Simulation summary

compound	case	functional	remark	vertical level above valence band of orthorhombic HfO2 (charge -2 to -1) [eV]	relaxation energy after the vertical transition (charge -2 to -1) [eV]	mass-weighted displacement ΔQ between the charge states (-1/-2) [amu^½ Å]
O vacancy near the interface of orthorhombic HfO2(100) on amorphous SiO2	0.4 Å into the orthorhombic HfO2 from interface 2, at a site bonded to 2 Hf	HSE	one site in one model; a metastable level; this method missed its lab check; includes rebonding	4.37	0.79	6.2